DFT results

Q: What does r2SCAN give for a single O atom inserted into amorphous Mo2C (mean over sampled cells, zero-point vibrations neglected) (remark: not checked against measurements; a most stable site has a host atom moved to another place, and a lower one may have been missed; for H in metallic glasses such barriers are mostly above the measured ones; a learned potential made the glass)?
A: The activation energy of diffusion is 2.43 eV.